Task: estimate the PBEsol on HSE06 geometries result for the complex formed by zinc replacing aluminum and zinc replacing aluminum in corundum (Al2O3) (0 charge state, spin-1, near-C_i geometry) (remark: HSE06, which gave the structure, may spread the hole too far).
Answer: net spin magnetization summed over all Al sites 0.00 electrons, net spin magnetization summed over all O sites 1.76 electrons and net spin magnetization summed over all Zn sites 0.24 electrons

Q: What does LAK on r2SCAN geometries give for an O atom (bonded to 3 Ga; 2.90 Å from the defect) at an O vacancy holding one H (charge -1; as H on metal; the missing O was bonded to 3 Ga; nearest metals Ga at 2.0 Å, Ga at 2.0 Å, Ga at 2.6 Å, Ga at 2.7 Å and Ga at 3.0 Å) in amorphous Ga2O3 (remark: such values missed their lab check; a learned potential made the glass; metals trap two of the electrons)?
A: The ¹⁷O quadrupolar coupling constant C_Q is 3.88 MHz.

Q: What does PBEsol ΔSCF on r2SCAN geometries give for the complex formed by magnesium replacing aluminum and hafnium replacing aluminum in wurtzite AlN (charge 0, atom: Mg with 4 N at 1.99 to 2.07 Å, part of the defect) (remark: such values missed their lab check, which had only other elements; the frozen core may make Mg's shifts 10 to 20% too large)?
A: The Mg 2p core-level binding energy shift relative to substitutional Mg on the Al site in charge state -1 is 0.57 eV.

Task: estimate the PBE0-D3(BJ)/SMD//B3LYP-D4 result for Si–Cl hydrolysis of Si(OH)3-Cl (aqueous, HF-assisted) (direct reaction in 1 M etchant without forming an adduct, 3 extra explicit solvent waters) (remark: this method missed its lab check).
Answer: Gibbs free energy of association of the separated reactants into the reactant complex at 25 °C 15.9 kJ/mol

Task: estimate the ωB97M-V/SMD//B3LYP-D4 result for the aqueous oxidation of the Si-Si bond of Si(SiH3)(OH)2-SiH3 (a cluster model of silicon) by HO2⁻ (6 further explicit waters, etchant at 1 mol/L, multistep oxidation) (remark: this method missed its lab check).
Answer: gas-phase electronic energy component of the Gibbs free energy of activation at 25 °C 47.3 kJ/mol, solvation part of ΔG_act (continuum model, T = 25 °C) -16.1 kJ/mol, ΔZPE‡ at 25 °C -2.6 kJ/mol, ΔH_therm contribution to ΔG‡(25 °C) -1.3 kJ/mol and −TΔS‡ at 25 °C 6.0 kJ/mol

Task: estimate the r2SCAN ΔSCF on r2SCAN+rVV10 geometries result for a surface Zr atom (bonded to 6 O, and to Cl of the adsorbate; 1.2 Å below the adsorbate-free surface's top heavy atom) beside the adsorbed product of the step O-H* + TaCl5 → O-TaCl4* + HCl on OH-terminated m-ZrO2(-111) (4.5 bridging OH nm⁻²) (coverage = 0.75/nm2) (remark: its lab check passed, but had no case like this; its calibration, in a metal, may not carry over; the product may have lower forms; less sure for a transition metal in a compound).
Answer: Zr 3d5/2 BE (vs. E_vac of the adsorbate-free surface, one-point calibration to experiment) 186.42 eV

Task: estimate the PBEsol result for the band of the O-H stretch of weakly hydrogen-bonded OH bonded to Si (one mode per cell) at the reacting site before the step O-HfCl3* + H2 → O-HfHCl2* + HCl (earlier: HfCl4 binds at O-H and loses Cl as HCl) on α-cristobalite SiO2(101) surface with 4.9 single silanol groups per nm² (1.6 nm² supercell).
Answer: d_avg of the bonds involved in the stretching mode 0.979 Å

Q: What does DD-RSH-CAM give for oxygen replacing phosphorus in ordered In0.25Al0.75P (P-43m) (chemically ordered alloy) (remark: this method missed its lab check)?
A: The E(+/−) - E_VBM is 1.53 eV and the E_CBM - E(+/−) is 1.02 eV.

Task: estimate the r2SCAN on r2SCAN+rVV10 geometries result for a C atom (in a molecule with no bond to the surface; bonded to 3 H and Si; one of 3 alike) of intact adsorbed SiMe3(NEt2) on H-covered Ru(0001) (θ = 1 ML, fcc sites) (coverage = 0.99/nm2) (remark: at best metastable, as a reacted form is lower; the hole is probably overscreened in this small cell; a charge-transfer final state, so the main line may lie higher).
Answer: Bader charge of C with the core hole (hole charge included) -1.42 e and Bader electron gain ΔN of the adsorbate in response to core ionization (overestimates the transferred charge) 0.47

Q: What does r2SCAN ΔSCF give for an In atom (with a share of the trapped electrons; neighbours O at 2.06, 2.20, 2.25, 2.26 and 2.42 Å; nearest metal In at 2.93 Å; 3.33 Å from the defect) at an O vacancy holding one H (charge -1; as H on metal; the missing O was bonded to 2 In and 1 Ga; nearest metals Ga at 1.9 Å, In at 2.3 Å, In at 2.3 Å, In at 3.3 Å and In at 3.5 Å) in amorphous In-Ga-Zn oxide (In:Ga:Zn = 3:2:1) (remark: not checked against measurements; a learned potential made the glass; it may ionize in a larger cell; metals trap two of the electrons, and in HSE06 such forms are almost never as stable as charge +1; without the cell's charged background, about 0.2 eV higher per unit of positive charge)?
A: The XPS chemical shift ΔE_b of the In 3d level relative to its mean in the defect-free film is -0.29 eV.

Q: What does RPBE on r2SCAN geometries give for vacancy-assisted palladium migration in titanium carbide TiC (Fm-3m) (on the C sublattice, in a pair with one C vacancy) (remark: the same calculation in r2SCAN missed its lab check)?
A: The Q at fixed vacancy concentration is 2.35 eV.

Q: What does DD-PBE0 on HSE06 geometries give for magnesium replacing boron in h-BN (P6_3/mmc) (defect charge +1, spin quantum number S = 1, quasi-C3v symmetry, lattice fixed at experiment)?
A: The net spin magnetization summed over all B sites is 0.05 electrons, the net spin magnetization summed over all Mg sites is 0.00 electrons and the net spin magnetization summed over all N sites is 1.95 electrons.

Q: What does PBEsol ΔSCF on r2SCAN+rVV10 geometries give for a C atom (bonded to H and 2 C) of intact adsorbed Pt(MeCp)Me3 on Si(100)-p(2×2) (clean, buckled dimers) (coverage = 0.85/nm2) (remark: not checked against measurements; partly dissociated, with a bond stretched by over 18%; at best metastable, as a reacted form is lower)?
A: The core-level C 1s binding-energy shift (relative to C bonded to H, 2 C and Pt in gaseous Pt(MeCp)Me3, 1.43, 1.43 and 2.33 Å from its heavy neighbours) is -1.08 eV.

Task: estimate the rev-vdW-DF2 result for the band of the O-H stretch of OH bonded to two Hf (the lower in wavenumber of 2 such; one mode per cell) at the reacting site after the step O-H* + O-MoO2Cl* → (O)2MoO2* + HCl (earlier: MoO2Cl2 binds at O-H and loses Cl as HCl) on hydroxylated monoclinic HfO2(001), with 7.6 bridging OH per nm² (1.1 nm² cell) (remark: the product may have lower forms).
Answer: d_avg of the bonds involved in the stretching mode 0.972 Å

Q: What does PBEsol on rescaled r2SCAN geometries give for an isolated 3.06 nm thick (11-20) slab of tungsten carbide WC (P-6m2) (21-layer slab) (remark: not checked against measurements)?
A: The per-atom excess energy E_exc vs. bulk (0 K) is 0.176 eV atom⁻¹ and the excess energy normalized by the nominal surface area at 0 K is 4.17 J/m^2.

Task: estimate the DD-PBE0 on HSE06 geometries result for the complex formed by an interstitial fluorine atom and lithium replacing gallium in wurtzite GaN (P6_3mc) (charge -2, spin 1/2, about Cs symmetry, nucleus: Li with 1 F at 1.76 Å and 3 N at 2.01 to 2.06 Å, part of the defect, 2.87 Å from the atom with the most spin).
Answer: isotropic HFCC of ⁷Li -0.85 MHz, ⁷Li dipolar hyperfine coupling T (A∥ = a_iso + 2T) 1.30 MHz, ⁷Li quadrupolar coupling constant C_Q -0.29 MHz and site spin magnetisation (Voronoi-cell integration) 0.001 electrons

Task: estimate the r2SCAN-D4/SMD//B3LYP-D4 result for the aqueous reaction between the OH⁻ anion and SiH(SiH3)(OH)-H (a cluster analogue of silicon) that breaks the Si–H bond (1 M etchant, 3 more waters treated explicitly, associative channel) (remark: this method missed its lab check).
Answer: Gibbs free energy of association of the separated reactants into the reactant complex at 25 °C -19.4 kJ/mol, ΔG of TS1 for Si-O bond formation at 25 °C with respect to the separate reactants 34.2 kJ/mol, Gibbs energy change from the separated reactants to the first intermediate (adduct) at 25 °C 15.4 kJ/mol, ΔG‡(TS2) with respect to the separated reactants for Si–H bond scission at 25 °C 28.8 kJ/mol, ΔG(separated reactants → Int2) at 25 °C, with the bond cleaved and a new substituent on the central atom 2.2 kJ/mol and relative Gibbs energy of the post-reaction complex (25 °C, separated reactants as zero) -91.1 kJ/mol

Q: What does RPBE//r2SCAN+rVV10 give for the etch step (*Ge)(*GeF)2GeF + H2O(g) → (*Ge)(*GeF)GeF(OH) + *GeHF (H2O breaking the Ge-Ge chain bond) on Ge(110) with a single fluorine atom chemisorbed on each first-layer germanium atom (1.36 nm² supercell) (remark: r2SCAN+rVV10 missed its lab check on barriers)?
A: The activation energy from the adsorbed state is 2.00 eV, the transition-state energy minus the sum of the isolated reactant energies is 1.88 eV and the reverse activation barrier is 0.61 eV.

Task: estimate the TASK on r2SCAN geometries result for Si-doped AlAs (F-43m, 3.4×10²⁰ cm⁻³, 1.56% of Al sites substituted) (without spin-orbit coupling, periodic arrangement of neutral dopant atoms, undoped bulk r2SCAN cell dimensions) (remark: the same calculation in HSE06 missed its lab check).
Answer: electron effective mass from the plasma frequency (undoped host, rigid bands, same n) 0.361 mₑ and unscreened plasma frequency ħω_p (rigid-band model of the undoped host, same electron density) 1.14 eV

Q: What does harmonic transition-state theory on RPBE//rev-vdW-DF2 give for the reaction AlH(CH3)2* → Al(CH3)2* + H* on Al/Ni-terminated NiAl(110) precovered with 3.2 CH2CHCH2 per nm² (0.94 nm² cell) (remark: the layer rearranges into a lower form than its reference)?
A: The log10(k_rev/s⁻¹) at 300 °C, per site at unit coverages is 8.9.

Task: estimate the LAK on r2SCAN geometries result for the metal atom (of those within 4 Å) whose 1s level changes most at interstitial H (charge +1) in amorphous In-Ga-Zn oxide (In:Ga:Zn = 2:3:1) (remark: such values missed their lab check; a learned potential made the glass; some sites include a lasting rearrangement of the glass).
Answer: mean absolute ⁷¹Ga NQCC (C_Q) across 20 sites where that atom is Ga 17.9 MHz, smallest absolute ⁷¹Ga NQCC (C_Q) across 20 sites where that atom is Ga 4.9 MHz, maximum magnitude of C_Q(⁷¹Ga) over 20 such Ga sites 34.9 MHz, 1σ scatter in the magnitude of C_Q(⁷¹Ga) over 20 sites occupied by Ga 6.7 MHz, mean absolute value of the quadrupole coupling C_Q of ⁷¹Ga at the 16 sites bonded to 4 O atoms 19.4 MHz and mean absolute value of the quadrupole coupling C_Q of ⁷¹Ga at the 3 sites bonded to 5 O atoms 9.6 MHz

Task: estimate the PBE0-D3(BJ)/SMD//B3LYP-D4 with no outer waters result for the aqueous equilibrium [Cr(H2O)6]³⁺ + I⁻ ⇌ [CrI(H2O)5]²⁺ + H2O (remark: the same calculation in ωB97M-V/SMD missed its lab check; the method's mean absolute error on like measurements is 10.0 log units).
Answer: common logarithm of the equilibrium binding constant at 25 °C 5.1

Q: What does HSE06 give for N on O's site with added H near the interface of amorphous Al2O3 on amorphous InGa3Zn2O8 (0.2 Å into the amorphous InGa3Zn2O8 from interface 1) (remark: one site in one model; the passivant doesn't stay bonded at the defect)?
A: The spin-only total magnetic moment of the supercell, charge state +5 is 1 μB and the Hirshfeld spin moment of the N atom carrying the most spin, charge state +5 is 0.46 μB.

Task: estimate the r2SCAN+rVV10 result for a shorted capacitor of polar (Pca21) Hf0.5Zr0.5O2 (111) between Ru(0001) electrodes (6 cation planes thick, ordered alloy, hcp Ru strained to fit the film, abrupt single-domain model, polarization counted from cubic fluorite, with Mo in place of the metal of the electrode's first plane at its top interface, polarized toward the top interface, planes counted from the interface that the polarization points away from) (remark: not checked against measurements).
Answer: average cation charge from Bader analysis in cation layer 1 2.56 e, average cation charge from Bader analysis in cation layer 2 2.67 e, average cation charge from Bader analysis in cation layer 3 2.67 e, average cation charge from Bader analysis in cation layer 4 2.67 e, average cation charge from Bader analysis in cation layer 5 2.67 e and average cation charge from Bader analysis in cation layer 6 2.39 e

Task: estimate the DD-PBE0 on r2SCAN geometries result for silver interstitial in amorphous GeSe2 (defect charge +1, E_F at mid-gap, mean over cells (lowest-energy site in each)) (remark: not checked against measurements; a learned potential made the glass; the guest binds to a flaw of the glass in some cells; the glass settled further in some cells).
Answer: E_sol (ref. free Ag atom) -2.30 eV

Q: What does HSE06 on r2SCAN geometries give for a Ga atom (bonded to 4 O; 2.35 Å from the defect) at an O vacancy (charge +2; the missing O was bonded to 2 Ga and 1 Zn; nearest metals Zn at 2.0 Å, Ga at 2.4 Å, Ga at 3.0 Å, Zn at 3.5 Å and In at 3.6 Å) in amorphous In-Ga-Zn-O (In:Ga:Zn = 1:4:1) (remark: such values missed their lab check; a learned potential made the glass)?
A: The ⁷¹Ga quadrupolar coupling constant C_Q is 35.4 MHz.

Task: estimate the r2SCAN result for an interstitial molybdenum atom in Si2CN4 (Aea2).
Answer: nearest-neighbor Mo-C distance (charge state -3) 2.10 Å and nearest-neighbor Mo-C distance (charge state -4) 2.05 Å

Task: estimate the r2SCAN+rVV10//rev-vdW-DF2 result for the reaction Ir(hfac)(CO)2* → Ir(CF3C(O)CC(CF3)O)(CO)2* + H* on Ir(111) precovered with 5.6 CO per nm² (1.61 nm² cell, hfac: hexafluoroacetylacetonate) (remark: the same calculation in rev-vdW-DF2 missed its lab check on clean surfaces' barriers).
Answer: activation barrier relative to the adsorbed reactant 0.76 eV and TS energy vs. gas-phase reactant -1.64 eV

Task: estimate the r2SCAN+rVV10 result for an O atom (in C4H10O2P; bonded to H and P, and to W of the surface) of reacted BuPO3H2 (split into C4H10O2P (on W) and OH (on W)) on bare W(110) (coverage 0.67 per nm²) (remark: other products may be lower).
Answer: d_O-H 0.97 Å, d_O-P 1.70 Å, O–W bond length to the surface 2.33 Å and perpendicular height above the outermost heavy atom of the adsorbate-free substrate 2.3 Å

Q: What does r2SCAN on rescaled PBEsol geometries give for an isolated 1.73 nm thick (100) slab of Ni (Fm-3m) (number of atomic layers: 10, T: 300 K, transport axis: [001]) (remark: not checked against measurements; a lower magnetic state may have been missed)?
A: The conductance per unit width in the ballistic limit is 34.5 G₀/nm, the ballistic conductance per unit cross-sectional area is 1.54 ×10¹⁵ S/m², the ballistic conductance per unit area normalised by its bulk value is 0.915, the σ/σ_bulk (same constant τ) is 0.874 and the G↑/(G↑ + G↓) in the ballistic limit (↑ = majority spin) is 33 %.

Q: What does harmonic transition-state theory on r2SCAN+rVV10//rev-vdW-DF2 give for the reaction Hf(CH3)2(Cp)* → Hf(CH3)2* + (Cp)* on Si-terminated HfSi(210) (axes b < c < a) (remark: the same calculation in rev-vdW-DF2 missed its lab check on barriers; DFT didn't follow the whole path)?
A: The log₁₀ of the forward rate constant k_f (s⁻¹) at 200 °C is -2.3, the log₁₀ of the forward rate constant k_f (s⁻¹) at 300 °C is 0.6, the log₁₀ of the forward rate constant k_f (s⁻¹) at 400 °C is 2.6 and the log10(k_rev/s⁻¹) at 300 °C, per site at unit coverages is 8.2.

Task: estimate the r2SCAN+rVV10 result for Zr(NEtMe)4 adsorbed on bare InP(110) (coverage 0.51 per nm², intact).
Answer: adsorbate net charge from Bader analysis 0.10 e and E_vac(after adsorption) − E_vac(before adsorption) -0.92 eV